DFT results

formula  symmetry  case  theory  remark  result
ordered Cd$_{0.25}$Mg$_{0.25}$Zn$_{0.5}$Se  P3m1  -  revPBE  -  hole effective mass m$_{h}$* harmonically averaged over directions 0.353 mₑ
SnGeSi$_{4}$  I$\bar{4}$m2  m/n superlattice, m = 1, n = 1  DFT (PBE)  -  hole effective mass m$_{h}$* harmonically averaged over directions 0.145 mₑ; Hill shear modulus 49.69 GPa; E$_{VRH}$ 121.1 GPa; maximum phonon frequency at Γ (simulation cell) 449.1 cm-1; polycrystalline Poisson's ratio ν (Hill average) 0.218; theoretical Vickers hardness (H$_{v}$, empirical model) 7.504 GPa
Mg$_{3}$O$_{2}$S  P$\bar{3}$m1  -  LDA (VWN)  doubtful  hole effective mass m$_{h}$* harmonically averaged over directions 0.478 mₑ
NaAgCl2  P4/mmm  3 + 3 superlattice  DFT (PBE)  -  hole effective mass m$_{h}$* harmonically averaged over directions 0.812 mₑ
Sn4SSe2Te  Pm  -  GLLB-SC  -  hole effective mass m$_{h}$* harmonically averaged over directions 0.416 mₑ
Cd$_{3}$STe$_{2}$  Imm2  -  GLLB-SC  -  hole effective mass m$_{h}$* harmonically averaged over directions 0.233 mₑ
Al$_{3}$Ga$_{3}$P$_{2}$As$_{2}$Sb$_{2}$  Pm  m/n superlattice, m = 1, n = 1  DFT (PBE)  -  hole effective mass m$_{h}$* harmonically averaged over directions 0.190 mₑ
ordered Sn$_{0.5}$Si$_{0.5}$O$_{2}$  F$\bar{4}$3m  -  PBE+D3(BJ)  doubtful  hole effective mass m$_{h}$* harmonically averaged over directions 2.510 mₑ